{"formula": "Ag2Cu", "sg": "Fmmm", "case": "(1 1 0) face, 7.6 Å film", "xc": "DFT (PBEsol)", "work function [eV]": 4.30}
{"formula": "RhAsP", "sg": "P2_1/c", "case": "(1 1 0) face, 8.0 Å film", "xc": "DFT (LDA)", "work function [eV]": 4.72}
{"formula": "MgNbRuAl", "sg": "F-43m", "case": "(1 1 0) face, 13.3 Å film", "xc": "DFT (PBEsol)", "work function [eV]": 4.19}
{"formula": "La2Rh3Zn", "sg": "P6_3/mmc", "case": "(10-10) face, 4.8 Å film", "xc": "DFT (r2SCAN)", "work function [eV]": 2.61}
{"formula": "L12 Fe3Ge", "case": "(3 1 1) face, 4.3 Å film", "xc": "DFT (r2SCAN)", "remark": "doubtful: the cells may differ in a second way, such as a distortion that only some of them made, so their differences needn't come from the stated change", "work function [eV]": 4.46}
{"formula": "Pt7Au2", "sg": "P-31m", "case": "(0001) surface, 6.9 Å film", "xc": "vdW-DF-C09", "work function [eV]": 5.97}
{"formula": "HfTi2AlN", "sg": "Cmcm", "case": "(1 1 0) face, 8.9 Å film", "xc": "DFT (r2SCAN)", "work function [eV]": 3.47}
{"formula": "Rh4Pt5Zn", "sg": "P4/mmm", "case": "(1 0 1) face, 8.1 Å film", "xc": "hybrid DFT (HSE06)", "work function [eV]": 4.77}